First-principles data

Ga2 In1 O6 Sc1 in P3̄m1, no. 164; LDA; hole effective mass (harmonic mean over directions): 2.225 m₀; Voigt–Reuss–Hill shear modulus: 84.25 GPa; E_Hill: 222.3 GPa; elastic tensor component C11: 309.6 GPa; elastic tensor component C12: 166.2 GPa